First-principles data

Task: estimate the r²SCAN+rVV10 result for a Pca2_1 HfO2 (100) slab in vacuum (6 cation layers) (polar axis c, with 1 × (O added as a peroxide) on each face per 25 Å² cell) (remark: not checked against measurements; the bare film is only metastable).
Answer: energy change from the bare film (per O added as a peroxide, taking up O2, negative if favorable) -0.046 eV and change in ionisation energy from the bare film (from the bulk band edge, mean of both faces) -0.22 eV